Calculated properties

Crystal; Space group; Case; Theory; Result
YScTe2Se2; C2/c, no. 15; temperature: 600, bands: hse06, carriers: electrons, doping: 19; AMSET without the carriers' screening of phonons (r²SCAN's bands fitted to HSE06's, with spin-orbit coupling); "AMSET-predicted Seebeck coefficient α at 600 K for 10¹⁹ cm⁻³ electron doping -380 μV/K; maximum n-type power factor at 600 K (AMSET) 23.0 μW/(cm K²); n-type PF_max at 600 K (AMSET, best axis) 68.8 μW/(cm K²); AMSET peak σS² along the most favourable axis divided by σS² along the least favourable axis at equal n-type doping and 600 K 206.8; peak dimensionless figure of merit for electron carriers at 600 K with an assumed phonon thermal conductivity κph 0.60"
LiNbO3-type FeScO3; -; -; HSE06, on the structure from r²SCAN+U, of the electrons alone, at long wavelengths; "n_max − n_min 0.066; optical refractive index 2.221"
lithium superoxide (LiO2); R-3m, no. 166; -; r²SCAN; bulk modulus B 62 GPa
Cs6PdGe2S8; P-1, no. 2; -; the Bethe-Salpeter equation (on r²SCAN's bands); "S1 exciton binding energy (BSE) 1.438 eV; E(first non-dark singlet) − E(S1) 806 meV; ΔEST 421.9 meV"
LaPSe3; P21/m, no. 11; -; r²SCANh; magnetization M 0.00 μB per atom
Cu3Ga; P63/mmc, no. 194; -; fully quasi-harmonic phonons in HSE06 (with r²SCAN's k-mesh correction); directionally averaged coefficient of linear thermal expansion at 300 K from HSE06 within the full quasiharmonic approximation 22.6 ppm/°C
Sc3Bi2Se; Fddd; -; r²SCAN with the coupling to phonons; γ (r2SCAN) 7.54 mJ/(mol K²)
BeGeP2; Pna21, no. 33; -; HSE; calculated Eg^dir 1.78 eV